DFT results

At the HSE level, a Mo-on-Ga substitution (MoGa) in β-Ga2O3 [No. 12] (most stable configuration of each charge state) (remark: not checked against measurements) shows a relaxation volume of the defect with charge +1, electron chemical potential at the VBM of 4.7 Å3 and a relaxation volume (charge state +1, electron reservoir at the CBM) of 12.1 Å3. At the HSE level, a defect pair of interstitial Li and substitutional Zn (Li_i–Zn_Si) in diamond cubic Si [No. 227] (most stable configuration of each charge state) shows a relaxation volume of the defect with charge -1, electron chemical potential at the VBM of 7.5 Å3, a relaxation volume (charge state -1, electron reservoir at the CBM) of 10.3 Å3, a ∂E^f/∂ε_biax, (001) plane, tensile ε > 0, q = -1, E_F = VBM of -57 meV/%, a minimum ∂E_form/∂ε over orientations, uniaxial tension along [110] with lateral relaxation, charge state -1, Fermi level at E_v of -33 meV/% and a maximum strain derivative of the defect formation energy over orientations, uniaxial tension along [110], charge state -1, Fermi level at the VBM of -21 meV/%. According to HSE, a Ti-on-Si substitution (TiSi) in 4H-SiC (most stable configuration of each charge state) (remark: not checked against measurements) has a V_rel (q = 0) of 5.1 Å3, a dE_f/dε for biaxial strain in the (001) plane, tension positive, q = 0 of -166 meV/% and a dE_f/dε (uniaxial stress ∥ [100], tensile ε > 0, q = 0) of -65 meV/%. At the HSE level, Ge on C's site next to O on C's site in C [Fd-3m] (in its lowest form at each charge) shows a V_rel (q = 0) of 12.3 Å3, a biaxial strain coefficient of the defect formation energy ((001) plane, tensile positive), lowest value over all orientations, charge state 0 of -783 meV/%, a maximum dE_f/dε over defect orientations for biaxial tensile strain in the (001) plane, charge state 0 of -338 meV/%, a minimum ∂E_form/∂ε over orientations, uniaxial tension along [110] with lateral relaxation, charge state 0 of -495 meV/% and a strain sensitivity of the defect formation energy under [110] uniaxial tensile stress, signed maximum over orientations (q = 0) of -76 meV/%. At the r²SCAN level, a defect pair of an O monovacancy and an As-on-Ge substitution (VO–AsGe) in rutile GeO2 (most stable configuration of each charge state) (remark: the pair may not be bound; not checked against measurements) shows a relaxation volume of the defect with charge +3, electron chemical potential at the VBM of 5.1 Å3, a relaxation volume (charge state +3, electron reservoir at the CBM) of 29.8 Å3, a ∂E^f/∂ε_biax, (001) plane, tensile ε > 0, q = +3, E_F = VBM of -116 meV/% and a slope of defect formation energy vs. tensile strain, uniaxial stress along [100], charge +3, Fermi level at the valence band edge of -31 meV/%. According to HSE, interstitial Ge in wurtzite GaN [P63mc] (in the lowest form on its migration path) (remark: a rival form or path lies close; not checked against measurements) has a relaxation volume of the defect with charge +2, electron chemical potential at the VBM of 20.6 Å3 and a relaxation volume (charge state +2, electron reservoir at the CBM) of 32.8 Å3. At the r²SCAN level, a defect pair of interstitial N and interstitial H (N_i–H_i) in monoclinic HfO2 [No. 14] (most stable configuration of each charge state) (remark: the pair may not be bound; not checked against measurements) shows a relaxation volume of the defect with charge +3, electron chemical potential at the VBM of 6.8 Å3 and a relaxation volume (charge state +3, electron reservoir at the CBM) of 9.4 Å3. At the GGA-PBEsol level, nitrogen displaced off-center from the silicon lattice site in PtSi [No. 62] (remark: the crystal distorts easily, so it may depend on the cell; a host atom left its site as it relaxed; may depend on the cell's size) shows a relaxation volume in a 192-site supercell of 2.7 Å3, a distance from the point-defect atom to the closest silicon atom of 1.73 Å, an off-center displacement of the N defect atom of 1.21 Å and a QTAIM charge of the N defect atom of -1.79 e. At the r²SCAN level, C on N's site next to Ge on Al's site in wurtzite AlN [P63mc] (in its lowest form at each charge) (remark: not checked against measurements) shows a relaxation volume of the defect with charge -2, electron chemical potential at the VBM of 12.4 Å3, a relaxation volume (charge state -2, electron reservoir at the CBM) of -1.1 Å3, a ∂E^f/∂ε_biax, (001) plane, tensile ε > 0, q = -2, E_F = VBM of -352 meV/%, a minimum ∂E_form/∂ε over orientations, uniaxial tension along [100] with lateral relaxation, charge state -2, Fermi level at E_v of -143 meV/% and a maximum strain derivative of the defect formation energy over orientations, uniaxial tension along [100], charge state -2, Fermi level at the VBM of -117 meV/%. At the r²SCAN level, Cd on Zr's site in monoclinic ZrO2 [P21/c] (in its lowest form at each charge) (remark: not checked against measurements) shows a V_rel (q = 0) of 7.1 Å3, a dE_f/dε for biaxial strain in the (001) plane, tension positive, q = 0 of -157 meV/% and a dE_f/dε (uniaxial stress ∥ [100], tensile ε > 0, q = 0) of -74 meV/%. At the r²SCAN level, a Cr-on-Mg substitution (CrMg) in periclase (MgO) (most stable configuration of each charge state) (remark: not checked against measurements) shows a relaxation volume of the defect with charge +2, electron chemical potential at the VBM of 1.2 Å3 and a relaxation volume (charge state +2, electron reservoir at the CBM) of 20.8 Å3. At the RPBE level, interstitial C (C_i) in MnP-type NiSi [No. 62] (in the energetically most favorable arrangement on its migration route) (remark: a rival form or path lies close; not checked against measurements) shows a V_rel of 9.5 Å3. At the HSE level, a Si-on-Al substitution (SiAl) in alpha-Al2O3 (most stable configuration of each charge state) (remark: not checked against measurements) shows a relaxation volume of the defect with charge +1, electron chemical potential at the VBM of -2.5 Å3, a relaxation volume (charge state +1, electron reservoir at the CBM) of 5.7 Å3, a ∂E^f/∂ε_biax, (001) plane, tensile ε > 0, q = +1, E_F = VBM of 152 meV/% and a slope of defect formation energy vs. tensile strain, uniaxial stress along [100], charge +1, Fermi level at the valence band edge of 53 meV/%. At the r²SCAN level, interstitial P (P_i) in ordered Hf0.5Zr0.5O2 [No. 7] (ordered alloy, at the energy minimum of the migration path) (remark: a rival form or path lies close; not checked against measurements) shows a relaxation volume of the defect with charge -1, electron chemical potential at the VBM of 17.3 Å3 and a relaxation volume (charge state -1, electron reservoir at the CBM) of 15.3 Å3. At the HSE level, interstitial Ru (Ru_i) in alpha-Ge (in the energetically most favorable arrangement on its migration route) (remark: the same calculation in r2SCAN missed its lab check) shows a V_rel (q = 0) of 7.7 Å3. According to DD-r²SCAN, a vacancy of Ga next to a vacancy of O in InGaZnO4 [P2/m] (with its cations ordered, in its lowest form at each charge) (remark: not checked against measurements) has a V_rel (q = 0) of 4.0 Å3. According to r²SCAN, off-center B on Rh's site in Rh [Fm-3m] has a relaxation volume in a 216-site supercell of 0.2 Å3, a distance from the point-defect atom to the closest rhodium atom of 2.03 Å, an off-center displacement of the B defect atom of 1.32 Å and a QTAIM charge of the B defect atom of 0.33 e. At the DD-r²SCAN level, As on O's site in α-quartz SiO2 [P3221] (in its lowest form at each charge) (remark: the spin is unsure; not checked against measurements) shows a relaxation volume of the defect with charge +1, electron chemical potential at the VBM of 20.6 Å3, a relaxation volume (charge state +1, electron reservoir at the CBM) of 41.3 Å3, a ∂E^f/∂ε_biax, (001) plane, tensile ε > 0, q = +1, E_F = VBM of -69 meV/%, a minimum ∂E_form/∂ε over orientations, uniaxial tension along [100] with lateral relaxation, charge state +1, Fermi level at E_v of -110 meV/% and a maximum strain derivative of the defect formation energy over orientations, uniaxial tension along [100], charge state +1, Fermi level at the VBM of 23 meV/%. According to GGA-PBEsol, a defect pair of an Y monovacancy and an Al-on-Y substitution (VY–AlY) in cubic Y2O3 [No. 206] (in the energetically most favorable arrangement on its migration route) (remark: a rival form or path lies close; not checked against measurements) has a relaxation volume of the defect with charge -3, electron chemical potential at the VBM of 4.4 Å3 and a relaxation volume (charge state -3, electron reservoir at the CBM) of -7.9 Å3. At the r²SCAN level, P migration by the interstitial mechanism in Cu [Fm-3m] (at the highest saddle for diffusion in three dimensions, P next to 6 Cu, host Cu displaced off the lattice sites) (remark: rough, from a coarse k-mesh) shows a V_rel of 23.4 Å3. According to GGA-PBEsol, a W-on-Ti substitution (WTi) in cubic TiC (remark: not checked against measurements) has a V_rel of 0.1 Å3, a biaxial strain coefficient of the formation energy, (001) plane, tensile strain positive of -2 meV/% and a formation energy change per unit tensile strain under [100] uniaxial stress of -1 meV/%. At the r²SCAN level, F on N's site in rock-salt TiN [Fm-3m] (remark: not checked against measurements) shows a V_rel of 4.4 Å3, a biaxial strain coefficient of the formation energy, (001) plane, tensile strain positive of -127 meV/% and a formation energy change per unit tensile strain under [100] uniaxial stress of -52 meV/%. At the DD-r²SCAN level, a defect pair of an In monovacancy and an As monovacancy (VIn–VAs) in CuAu-type In0.5Ga0.5As (alloy with ordered site occupancies, energetically preferred defect structure taken separately for each charge) (remark: not checked against measurements) shows a relaxation volume of the defect with charge +1, electron chemical potential at the VBM of -5.0 Å3, a relaxation volume (charge state +1, electron reservoir at the CBM) of 10.9 Å3, a ∂E^f/∂ε_biax, (001) plane, tensile ε > 0, q = +1, E_F = VBM of 51 meV/%, a min. dE_f/dε over orientations (uniaxial stress ∥ [100], tetragonal cell, tensile ε > 0, q = +1, E_F = E_VBM) of 23 meV/% and an upper limit over orientations of the formation energy vs. tensile strain slope, [100] uniaxial stress in the tetragonal setting, charge +1, Fermi energy at the valence band edge of 27 meV/%. At the r²SCAN level, a F-on-Si substitution (FSi) in MoSi2 [No. 139] shows a relaxation volume in a 225-site supercell of 1.6 Å3, a distance from the point-defect atom to the closest molybdenum atom of 2.13 Å, an off-center displacement of the F defect atom of 0.52 Å and a QTAIM charge of the F defect atom of -0.78 e.